{"formula": "Fr2U3Se8", "sg": "C2/m", "xc": "r²SCAN+rVV10", "magnetization [T]": 0.046}